1. calcium chromite [#141], Cd(Cr), on 1 of 8 sublattice sites: PBEsol lattice constant a 6.169 Å, c 8.720 Å, doped-site bond distance d_avg, averaged over the 6 nearest neighbours 2.300 Å, change in average atomic volume 2.601 %
2. SnSi5Ge6 [#25], Bi(Ge) (site 4 of 4), on 1 of 12 sublattice sites: PBE (remark: doubtful) energy of substitution 1.17 eV
3. CrCS(1 0 0) surface [#31], 7.2 Å thin film: WC (remark: doubtful: the cell's symmetry or starting geometry may have kept it from a lower structure) mean density of states in a window of roughly ±0.2 eV centred on EF 0.485 states/eV per atom
4. rutile (titanium(IV) oxide), (1 0 0) surface, 13.8 Å thin film: Buckingham (force field) surface energy γ 2.10 J/m2; vs measured: TiO2 (rutile, P42/mnm): mean surface energy = 2.2 J/m² (surface enthalpy)